{"formula": "AsCd₂Mg₂Te₇Zn₄", "sg": "Cm", "case": "mid pair", "xc": "GAM", "remark": "doubtful: it includes the strain energy of another functional's geometry", "pair association energy (negative favors association) [eV]": -0.012}
{"formula": "B₄S₄Se₃Te", "sg": "P1", "xc": "PET-MAD-S 1.6+D3(BJ) (machine-learned potential)", "incompressibility [GPa]": 12}
{"formula": "BaNi4Au8", "sg": "I4/mmm", "case": "neutral Ni-on-Au antisite (10-fold site), 26-atom cell, from the pure elements", "xc": "DFT-PBEsol", "remark": "doubtful: it relaxed to a cell whose proportions differ from the given one's by over 8%", "formation energy E_f [eV]": 0.60}
{"formula": "NaSSeY", "sg": "R3m", "case": "P-on-Se substitution (P_Se), site fraction 1/7", "xc": "DFT-PBEsol", "energy of substitution [eV]": 2.93}
{"formula": "Cu₉Ga₂Zn", "sg": "P4/mmm", "case": "neutral vacancy on the Cu sublattice (V_Cu) (site 1 of 4), 48-site supercell", "xc": "SOGGA", "electronic DOS in a window of about ±0.4 eV centered on the Fermi energy [states/eV per atom]": 0.293}
{"formula": "AgCu₄Pt₃", "sg": "Pmm2", "xc": "optPBE-vdW", "atomic volume [Å3/atom]": 14.4}
{"formula": "CdHg₂Se₅Zn₂(100) slab", "sg": "Imm2", "case": "slab thickness = 8.3 Å", "xc": "DFT (LDA)", "E_vac − E_CBM [eV]": 4.61}
{"formula": "BaC2", "sg": "C2/c", "xc": "DFT-HSE06", "calculated E_g (direct) [eV]": 3.358}
{"formula": "Cd₄SSe₇Zn₄", "sg": "P3m1", "case": "neutral vacancy on the Se sublattice (V_Se) (site 7 of 7), 48-site supercell", "xc": "DFT-r2SCAN", "mean outward displacement of first-shell atoms from the defect site [angstrom]": -0.004, "maximum change in position of a host atom [angstrom]": 0.912}
{"formula": "Se₆VZr₂", "case": "neutral vanadium-on-Zr antisite defect in a sheet, 36-site supercell", "xc": "DFT-PBEsol", "work function Φ [eV]": 5.49}
{"formula": "Hf₂Ir₃Mg(101) slab", "sg": "P4/mmm", "case": "slab thickness = 15.0 Å", "xc": "HSEsol", "remark": "doubtful: it includes the strain energy of another functional's geometry", "surface energy [J m⁻²]": 2.52}
{"formula": "PdRu₅Zr₆(001) slab", "sg": "Immm", "case": "slab thickness = 20.7 Å", "xc": "r2SCAN+rVV10", "remark": "doubtful: it includes the strain energy of another functional's geometry", "surface energy [J m⁻²]": 2.35}